Calculated properties

We ran SevenNet-0 (machine-learned potential) on monoclinic Pb₃SnTeSSe₂ [C2/m, no. 12] (remark: doubtful: the cell and its end members may not have kept one structure) and found that its formation energy referenced to the R3̄m phases of Pb₃SnS₂Se₂ and Pb₃SnTe₂Se₂ is 20.89 meV per atom.